compound, symmetry, case, method, result, measured
Ba2LaTaO6, C2/m, -, DFT-PBEsol, Debye temperature Θ_D from the average sound velocity 330.6 K, -
rock-salt MgO, -, under +1.5% shear between [001] and [110], M11-L, calculated band-gap energy 5.58 eV, "unstrained MgO (magnesia, Fm-3m): band gap = 7.8 eV"